DFT results

LiLuRuH6 [F-43m, No. 216]
functional: PBEsol+DMFT
calculated band gap: 2.87 eV

TiIn3 [I4/mmm]
functional: HSE12s
softest optical mode frequency at q = 0 (negative if unstable): 79.48 cm-1

Ni6AlSi [P4/mmm, No. 123]
functional: DFT-PBEsol
softest optical mode frequency at q = 0 (negative if unstable): 151.5 cm-1

Ga2Al4P3As3 [Pmm2]
functional: DFT-PBEsol
remark: without LO-TO splitting
highest phonon wavenumber at q = 0 (without LO–TO splitting): 447 cm-1

TlRbBi2S4 [C2, No. 5], on the lattice of CsRbBi2S4
functional: DFT-r2SCAN
softest optical mode frequency at q = 0 (negative if unstable): -40.65 cm-1

Ba2SrTi3O9 [P3m1, No. 156]
functional: DFT-PBEsol
effective mass of electrons: 0.81 m_0

MnP-type IrSi [Pnma]
functional: DFT-PBEsol
near-Fermi-level density of states (DOS, window half-width ≈ 0.4 eV): 0.391 states/eV per atom

B4PAsSb2 [I-42m, No. 121], +3% biaxial strain in the (001) plane
functional: HSE12
calculated band gap: 1.23 eV